Calculations on the (100) surface of AgCuIn2S4 (I-42m) (14.1 Å film) with PET-OMat-S (machine-learned potential) yield a surface formation energy of 0.8 J m-2. With r2SCAN, we obtain for the (110) face of Hf2NbGe (P4/mmm) (thickness t = 9.8 Å) a surface formation energy of 1.8 J m-2. Calculations on the (11-20) surface of Ti3TaAl2C2 (P3m1) (6.1 Å film) with PBEsol yield a surface formation energy of 2.8 J m-2. Calculations on the (100) face of Zr3FeCu (C2/m) (thickness t = 15.7 Å) with r2SCAN yield a surface formation energy of 1.8 J m-2. Calculations on the (10-10) face of La2Zn3Al6 (P-62m) (thickness t = 13.4 Å) with HSE06 (remark: doubtful: it includes the strain energy of another functional's geometry) yield a surface formation energy of 1.4 J m-2. Calculations on the (001) surface of OsAl2 (I4/mmm) (12.4 Å film) with LDA (remark: doubtful: it includes the strain energy of another functional's geometry) yield a surface formation energy of 2.2 J m-2. Calculations on the (101) face of Pt3Ag2 (I4/mmm) (thickness t = 8.3 Å) with optB88-vdW (remark: doubtful: it includes the strain energy of another functional's geometry) yield a surface formation energy of 1.6 J m-2. With PBEsol, we obtain for the (100) face of HfRhNiZn (I-4m2) (thickness t = 4.0 Å) a surface formation energy of 2.1 J m-2.